DFT results

hexagonal lanthanum oxide (space group P3̄m1), missing O atom, charge +1, spin 1/2, on the O site with 6 La at a mean 2.73 Å, about D3d symmetry by PBEsol on HSE06 geometries => net spin magnetization summed over all La sites 0.75 electrons, net spin magnetization summed over all O sites 0.25 electrons